[V(C$_4$H$_4$O$_6$)(H$_2$O)$_4$]⁺ cation in water, octahedral, triplet, ligand bound by 1 alcohol O and 1 carboxyl O, protonated at alcohol O and carboxyl O; ligand, in any protonation state: L-tartrate
functional: B3LYP-D4/C-PCM with no outer waters
distance from the most positive H to its bonded O atom: 0.972 Å
ZPVE: 507.6 kJ/mol
CN_V: 6

Al$_3$Ni$_2$ (P$\bar{3}$m1), niobium impurity atoms dissolved, element-rich limits at μ$_i$ = μ$_i$(pure element) or where a vacancy formation energy reaches zero, other compounds neglected
functional: optB86b-vdW on r2SCAN geometries
remark: the same calculation in r2SCAN missed its lab check; this route is in doubt
equilibrium activation energy Q for diffusion via Al vacancies in the Ni-rich limit, measured from its lowest-energy site: 2.34 eV
activation energy for Al-vacancy-mediated diffusion at equilibrium under Al-rich conditions, referenced to the most stable site: 3.37 eV

TiO$_2$ in non-crystalline form, one N2 molecule, at the minimum-energy site of one simulation cell, centre 2.21 Å from the closest atom of the guest-free glass, closest contact N···O = 2.34 Å
functional: rev-vdW-DF2 on r2SCAN+rVV10 geometries
remark: not checked against measurements; a learned potential made the glass
solution energy E$_{sol}$ (gas-phase reference, negative = bound): 1.23 eV

clean cubic TaN(100) in a distorted geometry, C atom (bonded to 3 H and N; one of 4 alike) of intact adsorbed W(NtBu)2(NMe2)2, coverage = 0.65/nm2
functional: r2SCAN ΔSCF on r2SCAN+rVV10 geometries
remark: its lab check passed, but had no case like this; the thin slab distorts; the surface is metastable, as it has a lower form; the slab is probably too thin, so it may be 0.4 eV off; at best metastable, as a reacted form is lower; a bond of the surface opens
C 1s binding energy (referenced to the Fermi level, calibrated to one measured line): 286.05 eV

CF$_2$ adsorbed on low-quartz SiO$_2$(10$\bar{1}$0) with 7.6 vicinal silanols per nm², coverage 0.76 per nm², reacted: CHOF2 (with OH from the surface, on Si)
functional: r2SCAN+rVV10
remark: this method missed its lab check; other products may be lower
reaction energy for chemisorption from the gas, with reaction at the surface (negative = exothermic): -1.23 eV

3C-SiC (F-43m), P on Si's site next to a vacancy of Si, 3C polytype, charge -1, spin 1, about Cs symmetry, nucleus: C with 3 Si at 1.82 to 1.83 Å, 3.32 Å from the atom with the most spin
functional: HSE06
smallest-magnitude principal value of the ¹³C hyperfine tensor: 42.4 MHz
¹³C hyperfine principal value A$_2$ (intermediate in magnitude): 43.2 MHz
principal ¹³C hyperfine coupling constant of largest magnitude: 110 MHz
core polarisation term of the ¹³C isotropic HFCC: -25.5 MHz

GaAs, Vac$_{\mathrm{Ga}}$–C$_{\mathrm{As}}$ center, spin state with total moment 0 μB for defect charge 0 and 1 μB for defect charge -1, metastable form of the defect at charge -1
functional: r2SCAN
remark: the same atoms are lower as another defect; the pair isn't bound at some charges
generalized coordinate change ΔQ, charge states 0/-1: 5.61 amu^½ Å
ΔR$_{max}$ between charge states 0 and -1: 0.61 Å

FeF$_3$(01$\bar{1}$2) surface at its five-coordinated site, reaction Fe* + F* + CH4(g) → Fe(CH3)* + HF(g) at a top Fe atom (originally bonded to 5 F), A = 1.33 nm² per surface cell
functional: HSE06-D3(BJ)//r2SCAN+rVV10
remark: not checked against measurements; its electronic state is in doubt
energy of reaction for ligand uptake: 1.55 eV

TaSi$_2$ (P6$_2$22), substrate-free layer, 0.37 nm thick, parallel to the (10$\bar{1}$0) plane, 5 atomic planes thick, silicon outermost on each side, initially 0.66 Å from the silicon plane beneath
functional: PBEsol on rescaled r2SCAN geometries
density of states at the Fermi level: 0.511 states/(eV atom)

reaction Ni(CH2CHCH2)(Cp)* → Ni(CH2CHCH)(Cp)* + H* on Al-terminated NiAl(100)
functional: harmonic transition-state theory on optB88-vdW//rev-vdW-DF2
remark: the same calculation in rev-vdW-DF2 missed its lab check on barriers; the barrier may be too low, as DFT didn't follow the whole path
log10 of the rate constant of the forward reaction in s⁻¹ at 200 °C: 5.4
log10 of the rate constant of the forward reaction in s⁻¹ at 300 °C: 6.7
log10 of the rate constant of the forward reaction in s⁻¹ at 400 °C: 7.5
log10 of the reverse rate coefficient in s⁻¹ per surface site at 300 °C, for unit coverages of the reacting species: 2.8
log10 of the reactive sticking coefficient at 300 °C: 0.0

ordered Hf$_{0.5}$Zr$_{0.5}$O$_2$ (Pc), Ta$_{\mathrm{Hf}}$–La$_{\mathrm{Hf}}$ center, polar orthorhombic phase, Hf and Zr in alternate (001) planes, charge -1, spin 1/2, about C1 symmetry, nucleus: Ta with 7 O at 1.97 to 2.32 Å, part of the defect and with the most spin
functional: HSE06
remark: transition-metal guests' couplings missed their lab check; much of the isotropic part may be the PAW potential's error; the PAW potential made test molecules' isotropic parts too large; the orbital term is left out, and may be large; the isotropic part lacks core polarization; in a test radical the isotropic part was over 25% off the all-electron value
tantalum-181 hyperfine A-tensor principal value closest to zero: -332 MHz
A(¹⁸¹Ta) principal component (intermediate in magnitude): -393 MHz
largest-magnitude principal value of A(¹⁸¹Ta): -584 MHz

amorphous In-Ga-Zn oxide (In:Ga:Zn = 3:2:1), In atom (bonded to 5 O; 3.13 Å from the defect) at interstitial H (charge +1; as a hydroxyl; nearest metals In at 2.5 Å, In at 2.5 Å, In at 2.6 Å, In at 3.1 Å and Ga at 3.3 Å)
functional: r2SCAN
remark: such values missed their lab check, which had only other elements; a learned potential made the glass
¹¹⁵In quadrupole coupling C_Q (eQV_zz/h): -129 MHz
η (EFG): 0.89

nitrided SiO$_2$/4H-SiC (polar faces), Si atom (bonded to 1 H at 1.48 Å and 3 C at 1.87 to 1.90 Å; bonded to the added H; 0.7 Å into the 4H-SiC from the interface at the Si face (0001) of 4H-SiC) at an O vacancy with added 2 H (charge 0; 1.3 Å into the amorphous SiO2 from the interface at the Si face (0001) of 4H-SiC) in a stack
functional: PBEsol ΔSCF on HSE06 geometries
remark: atoms' shifts narrowly missed their lab check; one small model of the interface; the frozen core made Si's shifts 12% too large in test molecules
Si 2p chemical shift relative to the same atom in the absence of the defect: -0.56 eV
Si 2p ΔBE, initial-state part (with defect minus without, same atom): -0.47 eV
final-state component of the Si 2p CLS vs. the same atom in the defect-free cell: -0.09 eV

amorphous indium-gallium oxide (1:1 In:Ga), O atom (bonded to 2 In and 2 Ga; 3.99 Å from the defect) at an O vacancy (charge +2; the missing O was bonded to 4 In; nearest metals In at 2.1 Å, In at 2.2 Å, In at 2.2 Å, In at 2.2 Å and Ga at 3.4 Å)
functional: LAK on r2SCAN geometries
remark: such values missed their lab check; a learned potential made the glass
¹⁷O NMR quadrupolar coupling parameter C_Q: -3.31 MHz

MgO, Ge$_{\mathrm{Mg}}$, q = +1, S = 1/2, near-Oh symmetry
functional: HSE06
remark: this charge is never the stable one
total spin population on the Ge atoms: 0.36 electrons
total spin population on the Mg atoms: 0.05 electrons
total spin population on the O atoms: 0.60 electrons

AlN, Si$_{\mathrm{Al}}$–Ge$_{\mathrm{Al}}$ center, charge +1, spin 1/2, about Cs symmetry, nucleus: Ge with 4 N at 1.93 to 2.24 Å, part of the defect and with the most spin
functional: HSE06
remark: this charge is never the stable one; the isotropic part lacks core polarization
smallest-magnitude principal value of the ⁷³Ge hyperfine tensor: -708 MHz
⁷³Ge hyperfine principal value A$_2$ (ordered by magnitude): -711 MHz
largest-magnitude principal value of the ⁷³Ge hyperfine tensor: -737 MHz